First-principles data

formula	system	method	Se–C bond length [Å]
gaseous diethylselenium (SeEt2)	Se atom (bonded to 2 C), in the isolated-molecule limit	r²SCAN+rVV10	1.96